Formula  System  Theory  Remark  Thermochemical threshold energy at 0 K [eV]
gas-phase dissociative ionization e⁻ + IrCp(vtms) → Ir(vtms) + Cp⁺ + 2 e⁻  vtms: vinyltrimethylsilane  ωB97M-V//ωB97X-D3(BJ)  not checked against measurements  12.57
the gas-phase dissociative electron attachment e⁻ + TeMePh → TePh⁻ + CH3  -  B2GP-PLYP-D3(BJ)//ωB97X-D3(BJ)  not checked against measurements  0.06